Computed values

Within r²SCAN+D3(BJ), ordered Sr₀.₇₅Ca₀.₂₅Te (Cmmm, No. 65) is found to have a formation energy of -2.02 eV/atom.
Within LDA, SnVS₃Se (P3m1, No. 156) is found to have a volume of 18.5 Å³/atom.
Within B3LYP, CsKPdGe₂ (P6̄m2, No. 187) is found to have a volume of 45.7 Å³/atom.
Within PET-MAD-S 1.6 (machine-learned potential), IrPdCuGa (F4̄3m, No. 216) (+2% (001) biaxial strain) (remark: without LO-TO splitting) is found to have a highest zone-center phonon of 213 cm-1.
Within PET-MAD-S 1.6 (machine-learned potential), ordered Cd₀.₁₂₅Hg₀.₁₂₅Zn₀.₇₅Te (P3m1, No. 156) is found to have a lowest optical phonon at the zone centre (negative if imaginary) of 16.90 cm⁻¹, a mean lattice thermal conductivity at 300 K of 3.745 W/(m K), a lattice thermal conductivity across the c axis at 300 K of 4.660 W/(m K), a lattice thermal conductivity along the c axis at 300 K of 1.916 W/(m K) and a mean lattice thermal conductivity at 300 K with a single isotope of each element of 3.870 W/(m K).
Within r2SCAN, Hf₃C₂P (P3̄m1, No. 164) is found to have a volume of 14.2 Å³/atom.
Within r2SCAN, Re₂FeSn₃ (Cmmm, No. 65) (remark: doubtful) is found to have a lowest optical phonon at the zone centre (negative if imaginary) of 40.92 cm⁻¹.
AuPO4 (C2/c) was studied in PBEsol, where its lowest optical phonon at the zone centre (negative if imaginary) equals 95.30 cm⁻¹, its mean lattice thermal conductivity at 300 K equals 12.76 W/(m K) and its mean lattice thermal conductivity at 300 K with a single isotope of each element equals 12.77 W/(m K).
Within LDA, chalcopyrite-type zinc silicon phosphide is found to have a calculated band gap of 1.19 eV. Experimentally, ZnSiP2 (I-42d) has a band gap of 2.13 eV (77 K, pseudodirect or indirect, weak, E perpendicular to c, possibly defect-related, absorption).
D022 MoNi₃ was studied in HSE06, where its density of states within about 0.2 eV of the Fermi level equals 0.540 states/eV per atom and its mean Fermi velocity equals 4.376 10⁵ m/s.
Within PBEsol, Al₃BP₃As (Pmm2, No. 25) (remark: doubtful) is found to have a mean electronic relative permittivity of 9.879, a mean lattice thermal conductivity at 300 K of 29.76 W/(m K), a mean lattice thermal conductivity at 300 K with a single isotope of each element of 29.87 W/(m K) and a long-wavelength refractive index (mean over directions) of 3.143.
Within PBEsol, TaTi₃C₄ (Pm3̄m, No. 221) is found to have a lowest optical phonon at the zone centre (negative if imaginary) of 216.4 cm⁻¹, an electron-phonon coupling constant λ of 0.374 and an electrons' mean free path at 300 K of 9.384 nm.
TiTaWGa (F4̄3m, No. 216) was studied in r2SCAN, where its density equals 12.39 g/cm³, its mean distance to the nearest neighbour equals 2.759 Å, its lattice constant a equals 6.372 Å and its mean distance from the Ga site to its 8 nearest neighbours equals 2.759 Å.
TiCu5 (F-43m) was studied in r2SCAN, where its volume equals 12.5 Å³/atom.
Within LAK, L12 Mn₃Ge (uniaxially strained by -1.2% along [001]) (remark: doubtful) is found to have a volume of 15.9 Å³/atom.
Within SCAN, MgYAg₂Si₂ (P3̄m1, No. 164) is found to have a density of states within about 0.2 eV of the Fermi level of 0.305 states/eV per atom.
Within r2SCAN, W₅Cu (Cmmm, No. 65) (constrained to the W₅Ag lattice) is found to have a mean distance to the nearest neighbour of 2.733 Å and a mean distance from the Cu site to its 14 nearest neighbours of 2.945 Å.
SnGeSi₄ (P3m1, No. 156) was studied in SCAN, where its density of states within about 0.4 eV of the Fermi level equals 0.070 states/eV per atom.
Within r²SCAN+SOC, Ca4Au4BiSb3 (P-43m) is found to have a volume of 26.1 Å³/atom.
Within r²SCAN+D4, gallium(II) sulfide (R3m, No. 160) (-1.5% (0001) biaxial strain) is found to have an energy relative to the unstrained cell of 4.885 meV/atom and a mean in-plane stress, positive in tension of -2.482 GPa.
Within PET-OMat-S (machine-learned potential), SrIrZn₂ (R3m, No. 160) is found to have a bulk modulus of 53 GPa.
Within r²SCAN+D3(BJ), tetrafluoroethylene (P2₁/c, No. 14) (under an applied pressure of 2 GPa) is found to have a calculated smallest direct gap of 5.705 eV.
AgAuAlAsS₄ (P1, No. 1) was studied in HSE06 (remark: doubtful: it relaxed to a cell whose proportions differ from the given one's by over 8%), where its electron effective mass equals 0.72 m_e.
CaRu₂GeAs (I4mm, No. 107) was studied in vdW-DF3-opt1, where its density of states within about 0.2 eV of the Fermi level equals 0.554 states/eV per atom.